{"compound": "AlCuPdRh", "space_group": "F-43m, #216", "system": "neutral Cu_Al center, 32 atoms per supercell, pure elements as reference", "method": "GGA-PBEsol", "E_form [eV]": 2.6}
{"compound": "TiCoInS₃", "space_group": "P2₁/m, #11", "system": "neutral Sᵢ center, 36 atoms per supercell, pure elements as reference", "method": "optPBE-vdW", "remark": "doubtful: it includes the strain energy of another functional's geometry", "E_form [eV]": 0.2}
{"compound": "Ir₇W", "space_group": "Fm-3m, #225", "system": "neutral V_Ir center (next to 10 Ir and 2 W), supercell of 32 atoms, under iridium-rich conditions", "method": "SevenNet-l3i5 (machine-learned potential)", "E_form [eV]": 1.6}
{"compound": "Cu₂KRb₃P₂", "space_group": "Pm, #6", "system": "neutral V_P center (8-fold site), 32 atoms per supercell, pure elements as reference", "method": "r²SCAN", "E_form [eV]": 3.9}
{"compound": "Co₅Fe₃", "space_group": "R-3m, #166", "system": "neutral Bᵢ center, supercell of 32 atoms, under iron-rich conditions", "method": "WC", "remark": "doubtful: it includes the strain energy of another functional's geometry", "E_form [eV]": 0.7}
{"compound": "Ga₂CuRh₂MnTi₂", "space_group": "P-4m2, #115", "system": "neutral V_Cu center, 32 atoms per supercell, pure elements as reference", "method": "HSE", "remark": "doubtful: it includes the strain energy of another functional's geometry", "E_form [eV]": 0.5}
{"compound": "SnGeSi₂O₈", "space_group": "P-4, #81", "system": "neutral V_Si center, 48 atoms per supercell, pure elements as reference", "method": "GGA-PBEsol", "E_form [eV]": 14.8}
{"compound": "Al₆NiRh₃", "space_group": "P3m1, #156", "system": "neutral V_Rh center (site 2 of 3), 30 atoms per supercell, pure elements as reference", "method": "r²SCAN", "E_form [eV]": 2.4}
{"compound": "GaTiMg₂", "space_group": "P4/mmm, #123", "system": "neutral V_Ti center, 32 atoms per supercell, pure elements as reference", "method": "r²SCAN", "E_form [eV]": 1.2}
{"compound": "AlGa₃As₂Sb₂", "space_group": "Pm, #6", "system": "neutral Al_Sb center (next to 4 Ga), 32 atoms per supercell, pure elements as reference", "method": "MACE-MPA-0+D3(BJ) (machine-learned potential)", "E_form [eV]": 1.1}
{"compound": "BeNa₂GeAs₂", "space_group": "P3m1, #156", "system": "neutral Ge_As center (next to 3 Ge), 54 atoms per supercell, pure elements as reference", "method": "GGA-PBEsol", "E_form [eV]": 1.1}
{"compound": "Cd₇Se₆Te", "space_group": "R3m, #160", "system": "neutral V_Se center (site 1 of 6), 42 atoms per supercell, pure elements as reference", "method": "r²SCAN", "E_form [eV]": 3.0}
{"compound": "MgCaSb₂", "space_group": "Pmmn, #59", "system": "neutral Sb_Mg center, 32 atoms per supercell, pure elements as reference", "method": "vdW-DF3-opt2", "remark": "doubtful: it includes the strain energy of another functional's geometry", "E_form [eV]": 2.1}
{"compound": "Al₈CoRu₇", "space_group": "Cmmm, #65", "system": "neutral Co_Al center (next to 8 Ru), 32 atoms per supercell, pure elements as reference", "method": "r²SCAN", "E_form [eV]": 1.9}
{"compound": "WPdNi4", "space_group": "F-43m", "system": "neutral Ni-on-Pd antisite, 24-atom cell, from the pure elements", "method": "SevenNet-l3i5 (machine-learned potential)", "E_form [eV]": 0.3}
{"compound": "AlSc₄YN₆", "space_group": "Cm, #8", "system": "neutral Y_Sc center (site 2 of 4), 24 atoms per supercell, pure elements as reference", "method": "SevenNet-0 (machine-learned potential)", "E_form [eV]": 0.9}